Calculated properties

tetragonal RbCl2F in P4/mmm, Vac_Cl^{0}, periodic cell with 32 atoms by DFT-HSE06 → calculated widest DOS gap near the Fermi level EF 2.856 eV, calculated gap between the highest occupied and lowest unoccupied levels 2.856 eV, total spin magnetic moment of the cell 1 μB
YCu3Se3 in R-3, Mg substituting for Cu, 1 in 12 by DFT (LDA) → calculated gap between the highest occupied and lowest unoccupied levels 0.000 eV
cubic Cu4PdTa in F-43m, Ag_Pd, substituted fraction x = 1/4 by BLYP → near-Fermi-level density of states (DOS, window half-width ≈ 0.4 eV) 0.455 states/eV per atom
tetragonal Zn5La4Ca in P4/mmm by DFT-HSE06 (remark: doubtful: it includes the strain energy of another functional's geometry) → formation energy from the elements -0.31 eV atom⁻¹
tetragonal AgY2Mg in P4/mmm by DFT-HSE06 → calculated band gap 0.00 eV
tetragonal Ga2ZrMg in P4/mmm, Mg_Ga^{0}, periodic cell with 32 atoms by DFT-HSE06 → near-Fermi-level density of states (DOS, window half-width ≈ 0.4 eV) 0.254 states/eV per atom
monoclinic RuLa2CaO6 in P21/c, Ag_Ca, substituted fraction x = 1/4 by DFT (LDA) → total spin magnetic moment of the cell 9 μB, maximum local spin moment 1.567 μB
orthorhombic ordered CsCl0.75Br0.25 in Cmmm, S_Cl (site 2 of 2), substituted fraction x = 1/12 by WC → total spin magnetic moment of the cell 1 μB, maximum local spin moment 0.943 μB
2H-barium nickelate, Sb_Ni, substituted fraction x = 1/12 by r2SCAN+rVV10 → total spin magnetic moment of the cell 1 μB, maximum local spin moment 0.475 μB
tetragonal Cs2N3Br in P4/mbm, (100) surface plane, film thickness 12.5 Å by DFT-PBEsol → electron affinity 1.11 eV
tetragonal AlIr4 in I4/m, (100) surface plane, film thickness 9.0 Å by optPBE-vdW → near-Fermi-level density of states (DOS, window half-width ≈ 0.2 eV) 0.987 states/eV per atom
hexagonal Cu6Ba2P3 in P-62m, La_Ba, substituted fraction x = 1/6 by mBEEF → near-Fermi-level density of states (DOS, window half-width ≈ 0.4 eV) 0.218 states/eV per atom